Task: estimate the PBEsol+DMFT result for the point defect Se$_{\mathrm{Ti}}$ in ilmenite-type TiNiO$_3$ (on 1 of 8 sublattice sites) (remark: not the ground state).
Answer: largest persistent d-electron local moment in the paramagnet 1.855 μB and largest unscreened (instantaneous) d-shell local moment 1.898 μB